With DFT-PBEsol, we obtain for orthorhombic TiSi (Cmmm) (+3.38% shear deformation between [010] and [001]) (remark: without LO-TO splitting) a top zone-centre optical mode of 366 1/cm.
With DFT-r2SCAN, we obtain for trigonal ScIn3N4 (P3m1) (remark: without LO-TO splitting) a top zone-centre optical mode of 626 1/cm.
With DFT-r2SCAN, we obtain for monoclinic ThCN (C2/m) (+1% (100) biaxial strain) (remark: without LO-TO splitting) a top zone-centre optical mode of 1895 1/cm.
With DFT-PBEsol, we obtain for tetragonal Hf2TiSiO8 (I-4m2) (+1.2% shear deformation between [110] and [001]) (remark: without LO-TO splitting) a top zone-centre optical mode of 962 1/cm.